Calculated properties

## Mn-Au-Ga compound MnAu2Ga (Fm-3m, cubic), (110) facet, 8.9 Å thick
PBEsol results
surface energy: 1.03 J/m2

## Pt-Al compound Pt5Al (C2/m, monoclinic), (100) facet, 22.9 Å thick
rev-vdW-DF2 results
remark: doubtful: it includes the strain energy of another functional's geometry
surface energy: 2.00 J/m2

## Zr-Ag-Al compound ZrAgAl (I4mm, tetragonal), (110) facet, 10.7 Å thick
PET-OMAD-S (machine-learned potential) results
surface energy: 1.52 J/m2

## Ca2Rh2Sb (calcium rhodium antimonide) (C2/c, monoclinic), (100) facet, 19.2 Å thick
optPBE-vdW results
remark: doubtful: it includes the strain energy of another functional's geometry
surface energy: 1.17 J/m2

## RbScTe2 (rubidium scandium telluride) (R-3m, rhombohedral), (11-20) facet, 6.4 Å thick
LDA results
remark: doubtful: it includes the strain energy of another functional's geometry
surface energy: 0.55 J/m2

## KCN (Pmmn, orthorhombic), (001) facet, 21.1 Å thick
r2SCAN+rVV10 results
remark: doubtful: it includes the strain energy of another functional's geometry
surface energy: 0.37 J/m2

## Ba-Ag-Al compound BaAg2Al (R-3m, rhombohedral), (10-10) facet, 7.9 Å thick
r2SCAN+D3(BJ) results
surface energy: 1.05 J/m2

## wurtsalt ZrZnN2, (11-20) facet, 9.8 Å thick
r2SCAN results
surface energy: 1.57 J/m2

## Y3Se2 (yttrium selenide) (R-3c, rhombohedral), (11-20) facet, 13.7 Å thick
PET-OMAD-S (machine-learned potential) results
surface energy: 0.82 J/m2

## roterbärite (BiPdCuSe3), (001) facet, 20.0 Å thick
TM results
remark: doubtful: it includes the strain energy of another functional's geometry
surface energy: 0.29 J/m2

## ordered AlAs0.5Sb0.5 (R-3m, rhombohedral), (010) facet, 9.5 Å thick
BEEF-vdW results
remark: doubtful: it includes the strain energy of another functional's geometry
surface energy: 0.67 J/m2

## Co-Cu-Al compound CoCu2Al4 (R-3m, rhombohedral), (11-20) facet, 6.9 Å thick
PBEsol results
surface energy: 1.52 J/m2

## GaSr2SbP (P2_1/m, monoclinic), (100) facet, 13.9 Å thick
r2SCAN+SOC results
remark: doubtful: it includes the strain energy of another functional's geometry
surface energy: 0.35 J/m2

## LiRbTeCl6 (P312, trigonal), (11-20) facet, 9.9 Å thick
HSE06 results
surface energy: 0.17 J/m2

## MAX-phase GaTi2C, (10-10) facet, 5.3 Å thick
PBEsol results
surface energy: 2.66 J/m2

## MoAlN2 (molybdenum aluminum nitride) (P3m1, trigonal), (11-20) facet, 7.5 Å thick
HSE06 results
remark: doubtful: it includes the strain energy of another functional's geometry
surface energy: 0.92 J/m2

## SrSnF6 (Fm-3m), (001) surface, 17.5 Å film
LDA results
remark: doubtful: it includes the strain energy of another functional's geometry
surface energy: 0.33 J/m2

## TiVMo2N4 (P3m1), (11-20) surface, 7.0 Å film
HSEsol+SOC results
remark: doubtful: it includes the strain energy of another functional's geometry
surface energy: 2.75 J/m2

## Ti4VGa5 (P4/mmm), (110) surface, 7.7 Å film
SevenNet-0 (machine-learned potential) results
surface energy: 1.52 J/m2

## Fe-Co-Al compound Fe5Co6Al (Immm, orthorhombic), (001) facet, 6.0 Å thick
HSE06 results
remark: doubtful: it includes the strain energy of another functional's geometry
surface energy: 2.74 J/m2

## SmTlSe2 (R-3m), (11-20) surface, 4.2 Å film
mBEEF results
remark: doubtful: it includes the strain energy of another functional's geometry
surface energy: 0.37 J/m2

## Ti-Pd compound Ti5Pd (P4/mmm, tetragonal), (110) facet, 6.1 Å thick
HSE12s results
remark: doubtful: it includes the strain energy of another functional's geometry
surface energy: 1.85 J/m2

## zircon-type VScO4 (I4_1/amd, tetragonal), (110) facet, 9.6 Å thick
r2SCAN results
surface energy: 0.88 J/m2

## ordered CdS0.5Se0.5 (P3m1, trigonal), (11-20) facet, 8.4 Å thick
vdW-DF-cx results
remark: doubtful: it includes the strain energy of another functional's geometry
surface energy: 0.41 J/m2

## TiTa2Si2 (titanium tantalum silicide) (P4/mbm, tetragonal), (100) facet, 9.9 Å thick
HSE06 results
remark: doubtful: it includes the strain energy of another functional's geometry
surface energy: 3.15 J/m2

## Ag-Cu compound AgCu9 (C2/m, monoclinic), (100) facet, 16.2 Å thick
vdW-DF3-opt2 results
remark: doubtful: it includes the strain energy of another functional's geometry
surface energy: 1.85 J/m2

## W-Co-Pt compound W2CoPt (I4/mmm, tetragonal), (100) facet, 5.6 Å thick
r2SCAN results
surface energy: 3.40 J/m2

## AgCuIn2Se4 (I-42m), (100) surface, 14.8 Å film
PET-OMAD-S (machine-learned potential) results
surface energy: 0.77 J/m2

## Sc-Ta-Ru compound ScTa2Ru (Immm, orthorhombic), (010) facet, 6.7 Å thick
r2SCAN+SOC results
remark: doubtful: it includes the strain energy of another functional's geometry
surface energy: 2.31 J/m2

## Ti-Ta-W-Mo compound TiTa2W2Mo4 (C2/m, monoclinic), (001) facet, 13.4 Å thick
EAM (force field) results
surface energy: 2.17 J/m2

## LiCaCoH6 (lithium calcium cobalt hydride) (F-43m, cubic), (110) facet, 4.7 Å thick
r2SCAN results
surface energy: 0.60 J/m2

## Sn2Mg2GeO8 (C2/m, monoclinic), (100) facet, 10.0 Å thick
HSE06 results
surface energy: 0.73 J/m2